DFT results

Compound, Space group, Case, Method, Remark, Result
Ti3ZnN, Cmcm, "C substitutional on N (C_N), 1 of 6 replaced", HISS, -, density of states within about 0.4 eV of the Fermi level 0.427 states/eV per atom
Zr2NiAsP, P63/mmc, "neutral Ni antisite on the Zr site (Ni_Zr), 30-atom supercell", LDA, -, density of states within about 0.4 eV of the Fermi level 0.402 states/eV per atom
NbWAl10, P312, -, BLYP, -, density of states within about 0.4 eV of the Fermi level 0.417 states/eV per atom
Pd7GaAs2, I4/mmm, "Si substitutional on Ga (Si_Ga), 1 of 5 replaced", r2SCAN+rVV10, -, density of states within about 0.4 eV of the Fermi level 0.354 states/eV per atom
MgZrRuRh, P4mm, "Cu substitutional on Mg (Cu_Mg), 1 of 8 replaced", r2SCAN, -, density of states within about 0.4 eV of the Fermi level 0.482 states/eV per atom
Ni9In2Sn, P4/mmm, "Pd substitutional on Ni (Pd_Ni) (site 1 of 4), 1 of 36 replaced", r2SCAN, doubtful: two programs disagree under PBEsol, density of states within about 0.4 eV of the Fermi level 0.711 states/eV per atom; net spin moment of the cell 8.454 μB; largest spin moment on one atom 0.372 μB
CaY2HfP4, P2/m, "neutral Hf-on-Y antisite (site 1 of 2), 32-atom cell", HISS, -, density of states within about 0.4 eV of the Fermi level 0.090 states/eV per atom
Ti3Zn3N, Fd-3m, "Mo substitutional on Ti (Mo_Ti), 1 of 12 replaced", optPBE-vdW, -, density of states within about 0.4 eV of the Fermi level 0.672 states/eV per atom
Pt2In3, P-3m1, "Tl substitutional on In (Tl_In) (11-fold site), 1 of 18 replaced", PBEsol, -, density of states within about 0.4 eV of the Fermi level 0.264 states/eV per atom
La2Ga2Sn, P4/mbm, "neutral La antisite on the Ga site (La_Ga), 30-atom supercell", HSE03, -, density of states within about 0.4 eV of the Fermi level 0.526 states/eV per atom
Co3Pt3Ni, R3m, "Pd substitutional on Pt (Pd_Pt) (next to 3 Ni and 9 Pt), 16.7% Pd substitution", PBEsol, -, density of states within about 0.4 eV of the Fermi level 1.179 states/eV per atom; spin polarisation near the Fermi level -54.65 %; net spin moment of the cell 13.78 μB; largest spin moment on one atom 1.939 μB
Ag3Cu2Al5, Cm, "neutral Ag-on-Al antisite (next to 5 Ag, 6 Al and 1 Cu), 30-atom cell", r2SCAN, -, density of states within about 0.4 eV of the Fermi level 0.227 states/eV per atom
CaMgLaAg, P4mm, -, HSE06, -, density of states within about 0.4 eV of the Fermi level 0.694 states/eV per atom
HfV3Ga2N2, P3m1, "O substitutional on N (O_N) (next to 3 Hf and 3 V), 1 of 8 replaced", PBEsol, -, density of states within about 0.4 eV of the Fermi level 0.693 states/eV per atom
zirconium monogermanide (ZrGe), C2/c, -, TPSS, -, density of states within about 0.4 eV of the Fermi level 0.379 states/eV per atom
LaFe2Si, R3m, "neutral Si-on-Fe antisite (site 1 of 2), 32-atom cell", r2SCAN+rVV10, -, density of states within about 0.4 eV of the Fermi level 0.720 states/eV per atom; spin polarisation near the Fermi level -25.59 %; largest spin moment on one atom 2.567 μB
Sc5ZrIn4, P4/mmm, -, PBEsol, -, density of states within about 0.4 eV of the Fermi level 0.866 states/eV per atom
ZrMoAl6, P4/mmm, "Nb substitutional on Zr (Nb_Zr), 1 of 4 replaced", r2SCAN-L, -, density of states within about 0.4 eV of the Fermi level 0.353 states/eV per atom
Ca8BiSb5, I-4, "In substitutional on Sb (In_Sb) (site 1 of 2), 1 of 10 replaced", TASK, -, density of states within about 0.4 eV of the Fermi level 0.163 states/eV per atom
SrMg2Pt, R3m, "Ir substituting for Pt, 1 in 8", r2SCAN, -, density of states within about 0.4 eV of the Fermi level 0.542 states/eV per atom
A15 Nb3Pt, Pm-3n, -, optB88-vdW, -, density of states within about 0.4 eV of the Fermi level 1.131 states/eV per atom
Ti5Re3, Pmm2, -, HSE06, -, density of states within about 0.4 eV of the Fermi level 0.759 states/eV per atom
RuCoAl, F-43m, "neutral Ru monovacancy (V_Ru), 24-atom supercell", PBEsol, -, density of states within about 0.4 eV of the Fermi level 1.164 states/eV per atom; spin polarisation near the Fermi level 2.77 %; net spin moment of the cell 3.67 μB; largest spin moment on one atom 1.376 μB
LaRh2Cu4, I4/mmm, -, vdW-DF3-opt1, -, density of states within about 0.4 eV of the Fermi level 0.753 states/eV per atom